First-principles data

We ran r2SCAN with HSE06's shift on S-Sb-As glass (35 at.% Sb and 29 at.% As, balance S) (remark: a learned potential made the glass; this method failed a lab check: Tauc gap, between like materials) and found that its calculated optical band gap (Tauc) is 1.030 eV.